Computed values

MgTaCo$_2$ (P4/mmm)
functional: r2SCAN
lowest zone-center optical phonon frequency (negative if imaginary): 152.3 1/cm

Ti$_6$C (P$\bar{3}$1m), lattice parameters set to Ti$_6$N values
functional: PET-OMAD-S (machine-learned potential)
remark: without LO-TO splitting
highest-frequency Γ mode without LO–TO splitting: 629 1/cm

tetragonal BaWO$_4$, sheared by +1.2% between the [110] and [001] axes
functional: r2SCAN
total energy per atom referenced to zero strain: 0.216 meV/atom
shear stress: 0.343 GPa

AlN (Fm$\bar{3}$m), ε_[111] = -1.6%, uniaxial
functional: PBE0
computed E$_{gap}$: 6.66 eV
observed: unstrained AlN (wurtzite, P63mc): band gap = 6.2 eV (298 K)